r2SCAN predicts that a MgLaAgSi2(100) slab (I-4m2, tetragonal) (8.5 Å thin film) has a density of states within about 0.2 eV of the Fermi energy of 0.552 states/eV per atom.
PBEsol gives WMo (P4/nmm, tetragonal) a volume of 15.5 Å³ per atom.
r2SCAN gives Ru4AuAl5 (P4/mmm, tetragonal) a volume of 13.7 Å³ per atom.
HSE12s gives a Co4PtNi8(100) slab (C2/m, monoclinic) (7.8 Å thin film) (remark: doubtful: the cells may be in different spin or electronic states, so their differences needn't come from the stated change) a net magnetization of 1.32 μ_B/atom.
HISS predicts that a (110) film of MnPtCuAl (about 11 Å thick, with Cd for the outermost Al) has a calculated energy band gap of 0.00 eV.
r2SCAN predicts that Ba2Sr2Se3Te (Pmmm, orthorhombic) has a compression modulus of 39 GPa.
MACE-MPA-0 (machine-learned potential) predicts that LiCdInSe3 (P1, triclinic) has a volume of 27.9 Å³ per atom.
PBEsol predicts that a neutral V_Zn center in Zr3ZnIn2 (P4/mmm, tetragonal) (24 atoms per supercell, pure elements as reference) has a defect formation enthalpy ΔH_f of 2.11 eV.
PBEsol gives a RbTlAu2I4(001) slab (I222, orthorhombic) (4.3 Å thin film) a calculated energy band gap of 2.89 eV.
HSE06 gives a Ni_Co center in La3Co2Sn7 (P2/m, monoclinic) (1 of 4 replaced) a substitution energy E_sub of -1.19 eV.
AM05 gives an Au_Mg center in MgZn3SSe3 (Cm, monoclinic) (1 of 4 replaced) (remark: doubtful: it includes the strain energy of another functional's geometry) a substitution energy E_sub of 3.78 eV.
MS-B86bl predicts that a sheet of PtPdTe3Se (P3m1) (2 layers) has a density of states within about 0.2 eV of the Fermi energy of 0.466 states/eV per atom.